Crystal  System  Theory  d_min(F_ads–Mo_surf) [Å]  Length of the longest bond from fluorine to surface molybdenum [Å]  Height h above the top non-H atom of the adsorbate-free slab [Å]
Mo(110) with half a monolayer of O adsorbed at three-fold hollows in a (2×1) pattern  F atom (bonded to 3 Mo of the surface) of adsorbed atomic F, coverage 0.89 per nm²  r2SCAN+rVV10  2.10  2.31  0.3